DFT results

According to HSE06+D3(BJ), C24H12B2N4S4 [P-1] (pressure: 1 GPa) has a computed minimum vertical band gap of 1.250 eV. According to LDA (VWN), PtCo3Al4 [P4/mmm] has a DOS within ~0.2 eV of EF of 0.345 states/eV per atom. According to HSE06 hybrid DFT, Mg2Y3Al [P-3m1] (remark: doubtful: it includes the strain energy of another functional's geometry) has an enthalpy of formation of -0.29 eV atom⁻¹. At the PET-OMat-S (machine-learned potential) level, Ni3In4Sn [P4mm] (remark: without LO-TO splitting) shows a maximum zone-center phonon frequency (no LO-TO splitting) of 166 cm^-1.